| Formula | Symmetry | System | Theory | Mean outward relaxation of the nearest neighbours around the defect [angstrom] | Maximum displacement of a host atom from its unrelaxed position [angstrom] |
|---|---|---|---|---|---|
| InGa3P4 | R3m, #160 | neutral missing gallium atom (v_Ga) (site 3 of 3), 32-atom cell | DFT (PBEsol) | -0.121 | 0.253 |
| CoNiSi4 | Pmmn, #59 | neutral missing nickel atom (v_Ni), 24-atom cell | DFT (PBEsol) | -0.102 | 0.134 |
| Ti3Co4Al5 | Pm | neutral Al-on-Ti antisite (site 2 of 3), 24-atom cell | DFT (PBEsol) | 0.003 | 0.120 |
| CdZnSSe | Pmm2, #25 | neutral selenium on the sulfur site (Se_S), under +0.75% of biaxial strain in the (100) plane ({100} on the underlying tetragonal axes), 32-atom cell | DFT (PBEsol) | 0.090 | 0.096 |
| ZrS2 | P-3m1, #164 | neutral sulfur on the zirconium site (S_Zr), under -4.5% of biaxial strain in the (0001) plane, 27-atom cell | PBE+D3(BJ) | -0.067 | 0.108 |
| Ti3HfCN3 | R3m | neutral Ti vacancy (site 1 of 3), under +4.5% of biaxial strain in the (0001) plane, 32-atom cell | DFT (PBEsol) | 0.100 | 0.116 |
| TiPtSi2 | Pm, #6 | neutral missing platinum atom (v_Pt) (next to 2 Pt, 6 Si and 2 Ti), 32-atom cell | DFT (PBEsol) | -0.071 | 0.245 |
| YSc3B8 | P6/mmm, #191 | neutral missing scandium atom (v_Sc), 24-atom cell | r2SCAN meta-GGA | 0.016 | 0.044 |
| Li2TaSbO6 | R3, #146 | neutral missing antimony atom (v_Sb), 40-atom cell | DFT (PBEsol) | 0.239 | 0.666 |
| Hf2ZrTiO8 | Pm, #6 | neutral missing oxygen atom (v_O) (next to 1 Hf, 3 O and 2 Ti), 24-atom cell | DFT (PBEsol) | -0.032 | 0.157 |
| LaCu2Ge2 | I4/mmm, #139 | neutral lanthanum on the copper site (La_Cu), 25-atom cell | r2SCAN meta-GGA | 0.311 | 0.316 |
| In4Al2As3Sb3 | P1 | neutral As vacancy (site 2 of 3), 24-atom cell | DFT (PBE) | 0.108 | 0.707 |
| CdZnSe2 | R3m, #160 | neutral missing selenium atom (v_Se) (next to 1 Cd and 3 Zn), under +2% of biaxial strain in the (0001) plane ({111} on the underlying cubic axes), 28-atom cell | DFT (PBEsol) | -0.040 | 1.335 |
| Ba2CaMoO6 | I4/m, #87 | neutral missing barium atom (v_Ba), 40-atom cell | DFT (PBE) | 0.132 | 0.268 |
| Ga8Se7S | P3m1, #156 | neutral missing selenium atom (v_Se) (site 3 of 7), 48-atom cell | PBE+D3(BJ) | -0.388 | 0.389 |
| ScGa2AlN4 | P3m1, #156 | neutral aluminum on the gallium site (Al_Ga) (site 1 of 2), 32-atom cell | DFT (PBE) | -0.052 | 0.054 |
| Ge15Si | P3m1, #156 | neutral missing germanium atom (v_Ge) (site 10 of 15), 48-atom cell | DFT (PBE) | -0.364 | 0.377 |
| Ga5AlN4P2 | P3m1, #156 | neutral missing gallium atom (v_Ga) (site 2 of 5), 36-atom cell | DFT (PBE) | 0.251 | 0.298 |
| AgInTe2 | R3m, #160 | neutral missing indium atom (v_In), 28-atom cell | DFT (PBE) | -0.161 | 0.343 |
| SnSi7 | P-43m, #215 | neutral missing silicon atom (v_Si) (next to 4 Si), 32-atom cell | r2SCAN meta-GGA | -0.246 | 0.516 |
| CoNi3Si8 | Cmmm, #65 | neutral missing nickel atom (v_Ni) (site 1 of 2), 24-atom cell | DFT (PBE) | -0.066 | 0.215 |
| ZrTa5C6 | P-3m1, #164 | neutral missing tantalum atom (v_Ta) (site 1 of 3), 48-atom cell | r2SCAN meta-GGA | 0.069 | 0.094 |
| TiIrSi | Pnma | neutral Si-on-Ir antisite, 24-atom cell | DFT (PBEsol) | 0.066 | 0.133 |
| 6H-ZnS | - | neutral missing zinc atom (v_Zn) (site 2 of 3), 36-atom cell | DFT-LDA | -0.102 | 0.134 |
| NbWS2Se2 | P-6m2, #187 | neutral missing tungsten atom (v_W), 24-atom cell | PBE+D3(BJ) | 0.053 | 0.094 |
| Co2Ni3Al5 | Cmmm, #65 | neutral nickel on the aluminum site (Ni_Al) (next to 6 Co and 2 Ni), 40-atom cell | DFT (PBEsol) | -0.002 | 0.039 |
| InAlPSb | Pmm2 | neutral P-on-Al antisite, 32-atom cell | DFT (PBE) | 0.010 | 0.231 |
| TaNbC2 | P-6m2 | neutral Ta-on-Nb antisite, 32-atom cell | DFT (PBE) | -0.010 | 0.010 |
| Cd2Hg2S3Se | R3m, #160 | neutral selenium on the sulfur site (Se_S) (site 2 of 3), 32-atom cell | DFT (PBE) | 0.077 | 0.084 |
| Hf2ZrCN2 | Imm2, #44 | neutral missing zirconium atom (v_Zr), 30-atom cell | r2SCAN meta-GGA | 0.097 | 0.119 |
| In3Al3AsSb5 | Pmm2 | neutral Sb-on-In antisite (site 3 of 3), 24-atom cell | r2SCAN meta-GGA | 0.140 | 0.179 |
| Ir7Pt | Cmmm, #65 | neutral missing platinum atom (v_Pt), 32-atom cell | r2SCAN meta-GGA | -0.054 | 0.072 |